Formula; Symmetry; Functional; Remark; Result
SnSbBS4; P21; r2SCAN with spin–orbit coupling; -; intrinsic carrier conc. (T = 900 K) 2.8e+15 cm⁻³
beta-MoSi2; P6222; HSE06 with spin–orbit coupling; -; "intrinsic carrier conc. (T = 300 K) 7.1e+14 cm⁻³; intrinsic carrier conc. (T = 600 K) 4e+17 cm⁻³; intrinsic carrier conc. (T = 900 K) 4.8e+18 cm⁻³"
BeCdSi2As4; I-4; r2SCAN with spin–orbit coupling; -; intrinsic carrier conc. (T = 900 K) 2.3e+16 cm⁻³
AgHg₂InS₄; I4̄2m, No. 121; HSE06 with spin–orbit coupling; -; "intrinsic carrier conc. (T = 600 K) 2.8e+15 cm⁻³; intrinsic carrier conc. (T = 900 K) 1.1e+17 cm⁻³"
Zn₂In₂S₅; P6₃mc, No. 186; r2SCAN with spin–orbit coupling; The undoped crystal's own electrons and holes change the coefficient by 10 μV/K or more up to 10¹⁹ per cm³ at 600 K and up to 10¹⁹ at 900 K, and the second set's often at heavier doping and lower temperature too. Those values, of which some even have their sign reversed, hang on the gap, and on giving electrons and holes the same relaxation time. r2SCAN usually makes a gap too narrow. HSE06 gives these bands a gap of 0.85 eV; "intrinsic carrier conc. (T = 300 K) 7.3e+15 cm⁻³; intrinsic carrier conc. (T = 600 K) 7.7e+17 cm⁻³; intrinsic carrier conc. (T = 900 K) 4.6e+18 cm⁻³"
hexagonal sodium bismuthide; P6₃/mmc, No. 194; HSE06 with spin–orbit coupling; -; "intrinsic carrier conc. (T = 300 K) 1.6e+18 cm⁻³; intrinsic carrier conc. (T = 600 K) 5.9e+18 cm⁻³; intrinsic carrier conc. (T = 900 K) 1.4e+19 cm⁻³"
BiInS₃; P2₁/m, No. 11; r2SCAN with spin–orbit coupling; The undoped crystal's own electrons and holes change the coefficient by 10 μV/K or more up to 10¹⁸ per cm³ at 900 K, and the second set's often at heavier doping and lower temperature too. Those values hang on the gap, and on giving electrons and holes the same relaxation time. r2SCAN usually makes a gap too narrow. HSE06 gives these bands a gap of 1.39 eV; "intrinsic carrier conc. (T = 600 K) 3.2e+15 cm⁻³; intrinsic carrier conc. (T = 900 K) 2.2e+17 cm⁻³"
BiSb7Te12; C2/m; r2SCAN with spin–orbit coupling; The undoped crystal's own electrons and holes change the coefficient by 10 μV/K or more up to 10¹⁸ per cm³ at 300 K, up to 10¹⁹ at 600 K and up to 10²⁰ at 900 K, and the second set's often at heavier doping and lower temperature too. Those values hang on the gap, and on giving electrons and holes the same relaxation time. r2SCAN usually makes a gap too narrow. In the DFT code and without spin-orbit coupling, HSE06 gives these bands a gap of 0.48 eV; "intrinsic carrier conc. (T = 300 K) 6.4e+17 cm⁻³; intrinsic carrier conc. (T = 600 K) 8.9e+18 cm⁻³; intrinsic carrier conc. (T = 900 K) 3.1e+19 cm⁻³"
Cu₂CdIn₂Se₅; Cm, No. 8; HSE06 with spin–orbit coupling; -; "intrinsic carrier conc. (T = 300 K) 4.4e+13 cm⁻³; intrinsic carrier conc. (T = 600 K) 4.1e+16 cm⁻³; intrinsic carrier conc. (T = 900 K) 5.5e+17 cm⁻³"
NaCl-type erbium antimonide; -; HSE06 hybrid DFT; -; "intrinsic carrier conc. (T = 300 K) 4.3e+20 cm⁻³; intrinsic carrier conc. (T = 600 K) 4.4e+20 cm⁻³; intrinsic carrier conc. (T = 900 K) 4.7e+20 cm⁻³"
CuMg14AlO16; Pmmm; r2SCAN with spin–orbit coupling; The undoped crystal's own electrons and holes change the coefficient by 10 μV/K or more up to 10¹⁸ per cm³ at 900 K, and the second set's often at heavier doping and lower temperature too. Those values hang on the gap, and on giving electrons and holes the same relaxation time. r2SCAN usually makes a gap too narrow. HSE06 gives these bands a gap of 2.64 eV; intrinsic carrier conc. (T = 900 K) 7.1e+16 cm⁻³
3R-Ta2CS2; R-3m; r2SCAN with spin–orbit coupling; The undoped crystal's own electrons and holes change the coefficient by 10 μV/K or more up to 10²¹ per cm³ at 300 K, up to 10²¹ at 600 K and up to 10²¹ at 900 K, and the second set's often at heavier doping and lower temperature too. Those values, of which some even have their sign reversed, hang on the overlap, and on giving electrons and holes the same relaxation time. r2SCAN can close a real gap; "intrinsic carrier conc. (T = 300 K) 2e+21 cm⁻³; intrinsic carrier conc. (T = 600 K) 2e+21 cm⁻³; intrinsic carrier conc. (T = 900 K) 2.1e+21 cm⁻³"
BaSrMgBi₂; Cmc2₁, No. 36; r2SCAN with spin–orbit coupling; The undoped crystal's own electrons and holes change the coefficient by 10 μV/K or more up to 10¹⁹ per cm³ at 600 K and up to 10¹⁹ at 900 K, and the second set's often at heavier doping and lower temperature too. Those values, of which some even have their sign reversed, hang on the gap, and on giving electrons and holes the same relaxation time. r2SCAN usually makes a gap too narrow. HSE06 gives these bands a gap of 0.32 eV; "intrinsic carrier conc. (T = 300 K) 2.5e+16 cm⁻³; intrinsic carrier conc. (T = 600 K) 1.1e+18 cm⁻³; intrinsic carrier conc. (T = 900 K) 5.9e+18 cm⁻³"
4H-germanium; -; r2SCAN with spin–orbit coupling; The undoped crystal's own electrons and holes change the coefficient by 10 μV/K or more up to 10¹⁸ per cm³ at 300 K, up to 10¹⁹ at 600 K and up to 10²⁰ at 900 K, and the second set's often at heavier doping and lower temperature too. Those values, of which some even have their sign reversed, hang on the gap, and on giving electrons and holes the same relaxation time. r2SCAN usually makes a gap too narrow. HSE06 gives these bands a gap of 0.53 eV; "intrinsic carrier conc. (T = 300 K) 9.3e+16 cm⁻³; intrinsic carrier conc. (T = 600 K) 1.9e+18 cm⁻³; intrinsic carrier conc. (T = 900 K) 8.7e+18 cm⁻³"
Ga₂GeTe; I4̄2d, No. 122; HSE06 with spin–orbit coupling; -; "intrinsic carrier conc. (T = 600 K) 5.6e+14 cm⁻³; intrinsic carrier conc. (T = 900 K) 4.6e+16 cm⁻³"
BaCaZnTe₃; Cmcm, No. 63; HSE06 with spin–orbit coupling; -; intrinsic carrier conc. (T = 900 K) 8.1e+14 cm⁻³
Cu2MoS4; P-42m; r2SCAN with spin–orbit coupling; The undoped crystal's own electrons and holes change the coefficient by 10 μV/K or more up to 10¹⁸ per cm³ at 900 K, and the second set's often at heavier doping and lower temperature too. Those values hang on the gap, and on giving electrons and holes the same relaxation time. r2SCAN usually makes a gap too narrow. HSE06 gives these bands a gap of 1.82 eV; "intrinsic carrier conc. (T = 600 K) 3.6e+15 cm⁻³; intrinsic carrier conc. (T = 900 K) 3.5e+17 cm⁻³"
GaAlTe3; Cc; HSE06 with spin–orbit coupling; -; "intrinsic carrier conc. (T = 600 K) 2e+14 cm⁻³; intrinsic carrier conc. (T = 900 K) 2.4e+16 cm⁻³"
half-Heusler ErNiSb; F-43m; r2SCAN with spin–orbit coupling; The undoped crystal's own electrons and holes change the coefficient by 10 μV/K or more up to 10¹⁹ per cm³ at 600 K and up to 10²⁰ at 900 K, and the second set's often at heavier doping and lower temperature too. Those values hang on the gap, and on giving electrons and holes the same relaxation time. In the DFT code and without spin-orbit coupling, HSE06 gives these bands a gap of 0.42 eV; "intrinsic carrier conc. (T = 300 K) 3.3e+16 cm⁻³; intrinsic carrier conc. (T = 600 K) 3.4e+18 cm⁻³; intrinsic carrier conc. (T = 900 K) 2.1e+19 cm⁻³"
InSb₂Se; C2/m, No. 12; r2SCAN with spin–orbit coupling; The undoped crystal's own electrons and holes change the coefficient by 10 μV/K or more up to 10¹⁹ per cm³ at 300 K, up to 10²⁰ at 600 K and up to 10²⁰ at 900 K, and the second set's often at heavier doping and lower temperature too. Those values hang on the overlap, and on giving electrons and holes the same relaxation time. r2SCAN can close a real gap. HSE06 gives these bands a gap of 0.17 eV; "intrinsic carrier conc. (T = 300 K) 8.7e+18 cm⁻³; intrinsic carrier conc. (T = 600 K) 2.8e+19 cm⁻³; intrinsic carrier conc. (T = 900 K) 6.5e+19 cm⁻³"
NaSrAs; P6̄2m, No. 189; r2SCAN with spin–orbit coupling; -; intrinsic carrier conc. (T = 900 K) 3.9e+15 cm⁻³
WMo2Se6; P3m1; r2SCAN with spin–orbit coupling; The undoped crystal's own electrons and holes change the coefficient by 10 μV/K or more up to 10¹⁸ per cm³ at 900 K, and the second set's often at heavier doping and lower temperature too. Those values hang on the gap, and on giving electrons and holes the same relaxation time. r2SCAN usually makes a gap too narrow. HSE06 gives these bands a gap of 1.31 eV; "intrinsic carrier conc. (T = 600 K) 6.9e+15 cm⁻³; intrinsic carrier conc. (T = 900 K) 3.9e+17 cm⁻³"
AuScSnTe3; P21/m; HSE06 with spin–orbit coupling; -; "intrinsic carrier conc. (T = 300 K) 6.4e+14 cm⁻³; intrinsic carrier conc. (T = 600 K) 4.2e+17 cm⁻³; intrinsic carrier conc. (T = 900 K) 5.3e+18 cm⁻³"
ScIrGe; Pnma; HSE06 with spin–orbit coupling; -; "intrinsic carrier conc. (T = 300 K) 1.3e+20 cm⁻³; intrinsic carrier conc. (T = 600 K) 2.1e+20 cm⁻³; intrinsic carrier conc. (T = 900 K) 3.2e+20 cm⁻³"
CdSnAsP; R3m; HSE06 with spin–orbit coupling; -; "intrinsic carrier conc. (T = 300 K) 4.9e+18 cm⁻³; intrinsic carrier conc. (T = 600 K) 1.6e+19 cm⁻³; intrinsic carrier conc. (T = 900 K) 3e+19 cm⁻³"
MgSnAsP; I2₁2₁2₁, No. 24; r2SCAN with spin–orbit coupling; -; intrinsic carrier conc. (T = 900 K) 6.5e+15 cm⁻³
LiNbO3-type PbZnO₃; R3c, No. 161; r2SCAN with spin–orbit coupling; The undoped crystal's own electrons and holes change the coefficient by 10 μV/K or more up to 10¹⁹ per cm³ at 300 K, up to 10²⁰ at 600 K and up to 10²¹ at 900 K, and the second set's often at heavier doping and lower temperature too. Those values, of which some even have their sign reversed, hang on the gap, and on giving electrons and holes the same relaxation time. r2SCAN usually makes a gap too narrow. HSE06 gives these bands a gap of 1.19 eV; "intrinsic carrier conc. (T = 300 K) 2.9e+17 cm⁻³; intrinsic carrier conc. (T = 600 K) 7.5e+18 cm⁻³; intrinsic carrier conc. (T = 900 K) 2.7e+19 cm⁻³"
TaNiB₂; Pnma, No. 62; r2SCAN with spin–orbit coupling; The undoped crystal's own electrons and holes change the coefficient by 10 μV/K or more up to 10²¹ per cm³ at 300 K, up to 10²¹ at 600 K and up to 10²¹ at 900 K, and the second set's often at heavier doping and lower temperature too. Those values hang on the overlap, and on giving electrons and holes the same relaxation time. r2SCAN can close a real gap. HSE06 gives these bands no gap; "intrinsic carrier conc. (T = 300 K) 2.8e+21 cm⁻³; intrinsic carrier conc. (T = 600 K) 2.9e+21 cm⁻³; intrinsic carrier conc. (T = 900 K) 3.2e+21 cm⁻³"
B₂AsP; I4̄2d, No. 122; r2SCAN with spin–orbit coupling; -; "intrinsic carrier conc. (T = 600 K) 1.4e+14 cm⁻³; intrinsic carrier conc. (T = 900 K) 2.2e+16 cm⁻³"
Cu2MgSnTe4; I-42m; HSE06 with spin–orbit coupling; -; "intrinsic carrier conc. (T = 600 K) 2.6e+16 cm⁻³; intrinsic carrier conc. (T = 900 K) 6.2e+17 cm⁻³"
HoCuPb; P6₃mc, No. 186; r2SCAN with spin–orbit coupling; The undoped crystal's own electrons and holes change the coefficient by 10 μV/K or more up to 10²⁰ per cm³ at 300 K, up to 10²⁰ at 600 K and up to 10²¹ at 900 K, and the second set's often at heavier doping and lower temperature too. Those values, of which some even have their sign reversed, hang on the overlap, and on giving electrons and holes the same relaxation time. r2SCAN can close a real gap. In the DFT code and without spin-orbit coupling, HSE06 gives these bands no gap; "intrinsic carrier conc. (T = 300 K) 4.3e+20 cm⁻³; intrinsic carrier conc. (T = 600 K) 4.6e+20 cm⁻³; intrinsic carrier conc. (T = 900 K) 5.1e+20 cm⁻³"
WS2; P-6m2; r2SCAN with spin–orbit coupling; The undoped crystal's own electrons and holes change the coefficient by 10 μV/K or more up to 10¹⁸ per cm³ at 900 K, and the second set's often at heavier doping and lower temperature too. Those values hang on the gap, and on giving electrons and holes the same relaxation time. r2SCAN usually makes a gap too narrow. HSE06 gives these bands a gap of 1.59 eV; "intrinsic carrier conc. (T = 600 K) 1.1e+15 cm⁻³; intrinsic carrier conc. (T = 900 K) 9.6e+16 cm⁻³"